Calculated properties

Crystal & System & Method & Remark & ¹¹⁵In nuclear quadrupole coupling constant (C_Q) [MHz] \\
\hline
a-InGaZnO$_4$ & In atom (bonded to 6 O at 2.08 to 2.38 Å), no defects, quench #2 & LAK on r2SCAN geometries & such values missed their lab check, which had only other elements; a learned potential made the glass & 186 \\